single interstitial Nb atom in a-Ni50Ta50, inserted into the largest voids, then relaxed, average over sites by PBEsol on r²SCAN geometries (remark: not checked against measurements; a learned potential made the glass) → E_sol (ref. bulk Nb) 0.55 eV
extra Ni atom in porous organosilicate glass (SiCOH) with two methyl groups to three Si, charge state q = 0, lowest-energy site per supercell, averaged over supercells by DD-PBE0 on r²SCAN geometries (remark: not checked against measurements; the glass is a bond-switching model; this method may prefer other sites) → solution energy relative to an isolated Ni atom 0.71 eV